Computed values

Crystal; Space group; Case; Method; Remark; Result
ZrCo2Ni4; I4/mmm; (101) surface, 11.0 Å film; BEEF-vdW; -; work function 5.01 eV
Mg4CdTe5; Cm; neutral Mg vacancy (site 3 of 4), 30-atom cell, from the pure elements; PBEsol+D3(BJ); doubtful: it includes the strain energy of another functional's geometry; formation energy 4.35 eV
Sr6Ga5N; R-3c; neutral Sr vacancy, 24-atom cell; r²SCAN; -; density of states within about 0.4 eV of the Fermi level 0.348 states/eV per atom
triclinic AlGaMgSe3Te; #1; -; PET-OMat-S (machine-learned potential); -; formation energy -0.79 eV per atom